Calculated properties

r2SCAN gives Rh3Te2 (space group Cmcm) a mean on site force constant (Rh) of 115 N/m and a mean on site force constant (Te) of 156 N/m. r2SCAN gives Cu₆TiMoSe₈ (space group P4̄2m, tetragonal) a mean on site force constant (Cu) of 85 N/m, a mean on site force constant (Ti) of 262 N/m, a mean on site force constant (Mo) of 343 N/m and a mean on site force constant (Se) of 145 N/m. r2SCAN+U gives K₂Co(H₂P₂O₇)₂·2H₂O (space group P1̄, triclinic) a mean on site force constant (K) of 30 N/m, a mean on site force constant (Co) of 185 N/m, a mean on site force constant (H) of 217 N/m, a mean on site force constant (P) of 1044 N/m and a mean on site force constant (O) of 413 N/m. r2SCAN+U gives Na₃Fe(PO₄)₂ (space group C2/c, monoclinic) a mean on site force constant (Na) of 53 N/m, a mean on site force constant (Fe) of 248 N/m, a mean on site force constant (P) of 999 N/m and a mean on site force constant (O) of 329 N/m. r2SCAN gives LaAlTeO₆ (space group P3̄1c, trigonal) a mean on site force constant (La) of 156 N/m, a mean on site force constant (Al) of 312 N/m, a mean on site force constant (Te) of 796 N/m and a mean on site force constant (O) of 241 N/m. r2SCAN predicts that Bi₂W₃O₁₀(TeO₃)₂ (space group C2/c, monoclinic) has a mean on site force constant (Bi) of 163 N/m, a mean on site force constant (W) of 749 N/m, a mean on site force constant (Te) of 432 N/m and a mean on site force constant (O) of 237 N/m. r2SCAN gives Y₃Pd₂Si₃ (space group Cmcm, orthorhombic) a mean on site force constant (Y) of 115 N/m, a mean on site force constant (Pd) of 95 N/m and a mean on site force constant (Si) of 121 N/m. r2SCAN+rVV10 gives MgCdTe₂ (space group P4̄m2, tetragonal) a mean on site force constant (Mg) of 80 N/m, a mean on site force constant (Cd) of 76 N/m and a mean on site force constant (Te) of 100 N/m. r2SCAN predicts that Hf (space group P6₃/mmc, hexagonal) has a mean on site force constant (Hf) of 99 N/m. r2SCAN gives Lu₅Ru₂O₁₂ (space group C2/m, monoclinic) a mean on site force constant (Lu) of 229 N/m, a mean on site force constant (Ru) of 604 N/m and a mean on site force constant (O) of 204 N/m. r2SCAN+U predicts that NiMnO2F2 (space group P2/c) has a mean on site force constant (Ni) of 210 N/m, a mean on site force constant (Mn) of 484 N/m, a mean on site force constant (O) of 270 N/m and a mean on site force constant (F) of 125 N/m. r2SCAN gives Hf₅Sn₄ (space group P6₃/mcm, hexagonal) a mean on site force constant (Hf) of 146 N/m and a mean on site force constant (Sn) of 154 N/m. r2SCAN gives Ag₂Cr₂O₇ (space group C2/m, monoclinic) a mean on site force constant (Ag) of 63 N/m, a mean on site force constant (Cr) of 894 N/m and a mean on site force constant (O) of 246 N/m. r2SCAN+U predicts that Ni₂NbBO₆ (space group Pnma, orthorhombic) has a mean on site force constant (Ni) of 206 N/m, a mean on site force constant (Nb) of 554 N/m, a mean on site force constant (B) of 440 N/m and a mean on site force constant (O) of 277 N/m. r2SCAN+U predicts that johannsenite (CaMnSi₂O₆) has a mean on site force constant (Ca) of 123 N/m, a mean on site force constant (Mn) of 156 N/m, a mean on site force constant (Si) of 722 N/m and a mean on site force constant (O) of 309 N/m. r2SCAN predicts that alpha-Ga₄GeO₈ has a mean on site force constant (Ga) of 336 N/m, a mean on site force constant (Ge) of 410 N/m and a mean on site force constant (O) of 272 N/m. r2SCAN gives Rb₄(O₂)₃ (space group P1, triclinic) a mean on site force constant (Rb) of 37 N/m and a mean on site force constant (O) of 147 N/m. r2SCAN predicts that BeZnSi₂As₄ (space group I4̄, tetragonal) has a mean on site force constant (Be) of 116 N/m, a mean on site force constant (Zn) of 123 N/m, a mean on site force constant (Si) of 217 N/m and a mean on site force constant (As) of 190 N/m. r2SCAN predicts that CaRhF₆ (space group R3̄, rhombohedral) has a mean on site force constant (Ca) of 125 N/m, a mean on site force constant (Rh) of 769 N/m and a mean on site force constant (F) of 125 N/m. r2SCAN gives α-PbO2-type GeO2 (space group Pbcn) a mean on site force constant (Ge) of 428 N/m and a mean on site force constant (O) of 303 N/m. r2SCAN predicts that GdMoO₄Br (space group P1̄, triclinic) has a mean on site force constant (Gd) of 169 N/m, a mean on site force constant (Mo) of 946 N/m, a mean on site force constant (O) of 252 N/m and a mean on site force constant (Br) of 59 N/m. r2SCAN predicts that orthorhombic perovskite BiInO₃ (space group Pna2₁, orthorhombic) has a mean on site force constant (Bi) of 192 N/m, a mean on site force constant (In) of 248 N/m and a mean on site force constant (O) of 147 N/m. r2SCAN gives antiperovskite Mn₄N (space group Pm3̄m, cubic) a mean on site force constant (Mn) of 140 N/m and a mean on site force constant (N) of 256 N/m. r2SCAN gives MgRuSn4 (space group I4/mcm) a mean on site force constant (Mg) of 76 N/m, a mean on site force constant (Ru) of 139 N/m and a mean on site force constant (Sn) of 108 N/m.